Formula  Symmetry  System  Method  Remark  Result
CoCu2Al4  C2/m, #12  (100) surface, 12.5 Å thick film  EAM (force field)  -  specific surface energy 1.34 J m⁻²
LiFeO3  P1, #1  manganese replacing iron (site 2 of 2), on 1 of 6 sublattice sites  r2SCAN+rVV10  not the ground state  computed largest gap near E_F 0.699 eV; computed HOMO-LUMO gap 0.699 eV
MgCuSnS4  Imma, #74  bismuth replacing magnesium, on 1 of 4 sublattice sites  MACE-MPA-0 (machine-learned potential)  -  substitution energy 1.14 eV
ordered Hf0.5Zr0.5Ga3  P4/mmm, #123  neutral gallium vacancy (next to 8 Ga, 2 Hf and 2 Zr), 32 atoms per supercell, pure elements as reference  TM  doubtful: it includes the strain energy of another functional's geometry  defect formation enthalpy ΔH_f 0.82 eV
AuAsO4  I-4  (100) surface, 9.0 Å film  TASK  -  electron affinity 6.00 eV
NaLa2TlSeS3  Pm  -  DFT-PBEsol  -  enthalpy of formation -1.63 eV/atom
ordered Mg0.5Cd0.25Hg0.25Se  Cm, #8  (010) surface, 4.3 Å thick film  HISS+SOC  -  IP 6.81 eV
SrGa4O7  C2/c, #15  calcium replacing gallium (site 2 of 2), on 1 of 8 sublattice sites  DFT (r2SCAN)  -  net μ_spin per cell 1 Bohr magnetons; highest spin moment of any atom 0.641 Bohr magnetons
Sc5Ir3  P-1, #2  neutral iridium interstitial, 32-atom supercell  DFT (r2SCAN)  -  largest host-atom relaxation distance 0.246 angstrom
Cd2Zn5S6Te  R3m, #160  neutral cadmium vacancy (site 2 of 2), 42 atoms per supercell, pure elements as reference  MS-PBEl  doubtful: it includes the strain energy of another functional's geometry  defect formation enthalpy ΔH_f 3.09 eV
Sr2Pt4Zn3Ga  P-4m2, #115  neutral platinum vacancy (site 1 of 3), 30 atoms per supercell, pure elements as reference  hybrid DFT (HSE06)  doubtful: it includes the strain energy of another functional's geometry  defect formation enthalpy ΔH_f 1.57 eV
Ca2MgTe3  Immm  -  hybrid DFT (HSE06)  -  threshold energy for strong absorption (10 per micrometer) 3.576 eV; reflectivity R(λ = 589 nm) 21.11 %; real refractive index (589 nm) 2.700; imaginary part of the refractive index at 589 nm 0.000; real refractive index (193 nm) 2.008; imaginary part of the refractive index at 193 nm 2.445
NiAl12  Im-3  (001) surface, 3.7 Å film  r2SCAN+rVV10  -  vacuum work function 4.06 eV
Zr2TaGe2  P4/mbm  neutral Ta vacancy, 40-atom cell  DFT-PBEsol  -  DOS near E_F (about ±0.4 eV) 0.524 states/eV per atom
padmaite (PdBiSe)  -  tin replacing palladium, on 1 of 8 sublattice sites  BEEF-vdW  -  DOS near E_F (about ±0.4 eV) 0.353 states/eV per atom
Ti8Al3  C2/m  -  r2SCAN+D3(BJ)-ATM  -  DOS near E_F (about ±0.4 eV) 0.973 states/eV per atom